Calculated properties

Within ωB97X-D3(BJ), the gas-phase protolysis ReCl5 + (CH3)2NNH2 → Re(CH3N(CH3)NH)Cl4 + HCl is found to have a distance between the Re and Cl atoms of the reacting bond in the first reactant of 2.29 angstrom, a Mayer bond order of the first reactant's reacting rhenium–chlorine bond of 1.04, a Re Hirshfeld charge (first reactant) of 0.46 e, a length of the hydrogen–nitrogen bond that reacts in the second reactant of 1.01 angstrom and a MBO of the reacting H–N bond in reactant 2 of 0.99. Within r²SCAN+rVV10//rev-vdW-DF2, RuCl2(CO)3* dissociation to RuCl(CO)3* + Cl* on the Ru/Si termination of CsCl-type RuSi(110), I-precovered at 4.1 nm⁻² (surface cell area 0.97 nm²) (remark: the same calculation in rev-vdW-DF2 missed its lab check on clean surfaces' barriers; it binds differently on the clean surface) is found to have a difference in gas-referenced transition-state energy between the covered and clean surfaces (covered − clean) of 2.04 eV. water attack on the Si-O bond of Si(OH)3-OH, assisted by HF, in aqueous solution (associative alternative to the lowest reaction path identified, at 1 M etchant with 3 more explicit waters) was studied in ωB97M-V/SMD//B3LYP-D4 (remark: this method missed its lab check), where its ΔG‡ at 25 °C (maximum rise in G from the reactants or any prior minimum) equals 84.0 kJ/mol. the reaction Ni(CH2CHCH2)(Cp)* → Ni(Cp)* + CH2CHCH2* on Ni-terminated δ-Ni2Si(100) (axes b < a < c) was studied in harmonic transition-state theory on RPBE//rev-vdW-DF2 (remark: an adsorbate's ring lies on the surface, and has nearly left its metal; the saddle is mainly another motion than the bond's breaking), where its log10(kf/s⁻¹) at 200 °C equals 11.4, its log10(kf/s⁻¹) at 300 °C equals 11.7 and its log10(kf/s⁻¹) at 400 °C equals 11.9. Within optB88-vdW//rev-vdW-DF2, SiH3 on (CH3)3CN-precovered Mo(321) (3.0 (CH3)3CN/nm²) (surface cell area 1.67 nm²) (remark: the same calculation in rev-vdW-DF2 missed its lab check on clean surfaces; the layer has a lower arrangement that the search missed; the search may have missed a lower arrangement of the layer; the clean surface's cell may differ in width) is found to have a weakening of adsorption relative to the clean surface (positive if weaker) of -0.15 eV. Within B3LYP-D4/C-PCM, the second transition state in the aqueous cleavage of the Si-H bond of SiH2(OH)-H by HF (3 further explicit waters, etchant at 1 mol/L, associative path; at this point: Si-H breaks and H transfer) is found to have an internuclear distance of the scissile Si–H bond to the leaving group of 1.713 angstrom and a magnitude of the imaginary wavenumber of 994 cm⁻¹. Within r²SCAN+rVV10, the band of the O-H stretch of OH bonded to Ga and In (one mode per cell) at the reacting site before the step O-H* + TiCl4 → O-TiCl3* + HCl on amorphous InGaZnO4 surface with 6.9 OH groups per nm² (cell area 1.2 nm²) (remark: such values missed their lab check in r2SCAN+rVV10; one small patch, and a learned potential made the glass) is found to have a harmonic frequency ω of 3772 cm⁻¹, an anharmonicity-corrected wavenumber (Morse model) of 3586 cm⁻¹ and a harmonic frequency with H replaced by D of 2746 cm⁻¹. Within r²SCAN+rVV10 with PBEsol's Born charges and ε∞, perovskite-type SrHfO3 co-doped on the Sr sublattice with 1 La and 1 Li per 8 formula units (minimum-energy configuration among those sampled, fully optimized, Pm symmetry, a ≤ b ≤ c in pseudocubic notation, monodomain, clamped-cell response at 0 K) (remark: not checked against measurements) is found to have an effective k value along a over ±1 MV/cm of 31.6, a polarization change ΔP along a under 1 MV/cm applied in the dielectrically stiffer sense of 2.68 μC/cm2, a Wst (1 MV/cm, E ∥ a, stiffer sense) of 1.34 J/cm³, a polarization change ΔP along a under 1 MV/cm applied in the dielectrically softer sense of 2.74 μC/cm2 and a Wst (1 MV/cm, E ∥ a, softer sense) of 1.36 J/cm³.